According to ωB97M-V//PBE0-D3(BJ), the gas-phase reaction SeH(tBu) → SeH2 + Me2C=CH2 (remark: not checked against measurements) has a reaction enthalpy ΔH_r at T = 298 K of 75.8 kJ/mol, a Gibbs free energy change of the reaction at 298 K and 1 bar of 29 kJ/mol, a Gibbs free energy change of the reaction at 500 K and 1 bar of -3 kJ/mol and a Gibbs free energy change of the reaction at 700 K and 1 bar of -34 kJ/mol. At the HSE06+rVV10 on r2SCAN+rVV10 geometries level, one Pt atom on free-standing monolayer 1H-MoS2 with one S vacancy in the upper face, at 6% biaxial tension (remark: not checked against measurements; this method shows no barrier at that structure) shows a penetration barrier from below, relative to the landing site of -0.06 eV. According to r2SCAN+rVV10//rev-vdW-DF2, the elementary step CCNH* → CCN* + H* at the Ni/Si-terminated (111) surface of NiSi (remark: not checked against measurements) has a reaction energy relative to isolated adsorbed species, without coadsorbate interactions of -0.18 eV. According to r2SCAN+rVV10//rev-vdW-DF2, adsorbed (CH3)3CN on the (321) surface of molybdenum (periodic surface cell of 1.67 square nanometres) (remark: not checked against measurements) has an adlayer energy of formation normalized per adsorbate, 4.2 adsorbates per nm², reference gases CH4, NH3 and H2 of 1.45 eV. At the r2SCAN+rVV10 level, the band of the twist of CH2 bonded to C and Si (mixed with the rock of CH3 bonded to C; the lower in wavenumber of 2 such; one mode per cell) at the reacting site after the step O-H* + Si(nPr)Cl3 → O-Si(nPr)Cl2* + HCl on hydroxylated α-cristobalite SiO2(101) (single silanols, 4.9 OH/nm²) (slab model with a cell area of 1.6 nm²) (remark: not checked against measurements; the product may have lower forms) shows an IR intensity per cell with the field normal to the surface of 1.3 km/mol. According to scalar-relativistic ωB97M-V, a neutral Sc atom interacting with a neutral In atom in vacuum (lowest unrestricted SCF solution located) (remark: unlike r2SCAN's) has a net unpaired electron count at an internuclear distance of 0.35 Å of 0.00, a net unpaired electron count at an internuclear distance of 1.3 Å of 2, a net unpaired electron count at an internuclear distance of 1.4 Å of 2, a net unpaired electron count at an internuclear distance of 1.5 Å of 0.00, a net unpaired electron count at an internuclear distance of 1.6 Å of 0.00 and a net unpaired electron count at an internuclear distance of 2.2 Å of 2. At the HSE06 hybrid DFT level, the Mg–H complex (Mg_Si–H_i) in β-Si3N4 (charge 0, spin 1/2, about Cs symmetry, nucleus: N with 3 Si at 1.74 to 1.77 Å, 2.83 Å from the atom with the most spin, mean of 2 alike) shows a nitrogen-14 hyperfine interaction tensor eigenvalue closest to zero of 1.24 MHz, a ¹⁴N A-tensor eigenvalue of intermediate magnitude of 1.25 MHz, a largest-magnitude principal value of the ¹⁴N hyperfine tensor of 16.6 MHz and a core-polarization correction to the ¹⁴N Fermi-contact hyperfine coupling of -4.96 MHz. At the r2SCAN meta-GGA level, an O atom (bonded to 1 In, 1 Ga and 2 Zn at 1.85 to 2.22 Å) in amorphous InGaZnO4 (defect-free, quenched sample 5) (remark: such values missed their lab check; a learned potential made the glass) shows a NQCC C_Q for ¹⁷O of 2.71 MHz and a η (EFG) of 0.65. At the r2SCAN meta-GGA level, LaZnGa (P6_3/mmc) shows an a-axis lattice constant of 4.488 Å and a unit cell dimension c of 8.075 Å. According to r2SCAN meta-GGA, V_O defect in amorphous In-Ga-Zn oxide, In/Ga/Zn = 3/1/1 (simulation cell of 168 atoms, sample ID 1) (remark: a learned potential made the glass; not checked against measurements; the RPA puts such levels lower in energy) has an E_c − E(+2/0), lowest-energy site for each charge state of -0.65 eV. According to rev-vdW-DF2, the reaction cyclo[C(CHC)CH(O)CHCCCH]* → cyclo[C(CH)CH(O)CHCCCH]* + C* on Ru(10-11) (remark: this method missed its lab check) has an activation energy from the adsorbed reactant of 1.09 eV. At the vdW-DF2 level, AlCl3 adsorbed on Cu(100), with half a layer of Cl in fourfold hollows (c(2×2)) (molecularly adsorbed at 0.99 per nm²) (remark: not checked against measurements; may include a relaxation of the slab itself) shows an E_ad referenced to 0.5 Al2Cl6 of -0.08 eV.